[r2SCAN] tantalum phosphide (TaP) in I4_1md, no. 109, (100) surface, 6.6 Å film: surface formation energy = 2.84 J/m^2
[r2SCAN+rVV10] CdSnO3 in Pnma, (100) surface, 11.2 Å film: surface formation energy = 1.61 J/m^2
[HSE12s] Ti6CSb2(111) in Fm-3m, no. 225, 19.1 Å film (remark: doubtful: it includes the strain energy of another functional's geometry): surface formation energy = 1.42 J/m^2
[PBEsol] Nb2IrPd(110) in P4/mmm, no. 123, 4.0 Å film: surface formation energy = 2.64 J/m^2